Within DFT (LDA), neutral Te(Se) (site 3 of 3) in Mo4S3Se3Te2 (Pm) (24-atom host supercell, chemical potentials taken from the elemental phases) (remark: doubtful: it includes the strain energy of another functional's geometry) is found to have a defect formation energy of 0.57 eV.
ε-TiH2(101) surface (5.1 Å thick film) was studied in DFT-PBE, where its electron work function equals 4.15 eV.
Within DFT-r2SCAN, Cu(Ir) in NiIrSi2 (Pmn21) (25% Cu substitution) is found to have a mean density of states in a window of roughly ±0.4 eV centred on E_F of 0.231 states/eV per atom.
A neutral Ag vacancy (site 2 of 3) in MgAg2 (C2/m) (36-atom cell) was studied in DFT-PBE, where its average outward breathing displacement of the defect's nearest neighbours equals -0.029 angstrom and its max. displacement of host atoms equals 0.138 angstrom.
Within PET-OMat-S (machine-learned potential), PtAu(10-10) surface (R-3m) (6.5 Å thick film) is found to have a surface energy per unit area of 1.25 J m⁻².
MgZnAl4O8 (F-43m) was studied in MACE-MPA-0+D3(BJ) (machine-learned potential), where its formation energy per atom equals -3.03 eV atom⁻¹.
A neutral Ga vacancy (site 1 of 3) in Ga5BAs6 (Pmm2) (24-atom cell) was studied in DFT-PBEsol, where its average outward breathing displacement of the defect's nearest neighbours equals -0.289 angstrom and its max. displacement of host atoms equals 0.537 angstrom.
GaAlPAs (Pmm2) was studied in HSE06@PBE, where its calculated widest DOS gap near the Fermi level E_F equals 1.893 eV and its calculated energy separation between the highest filled and lowest empty states equals 1.893 eV.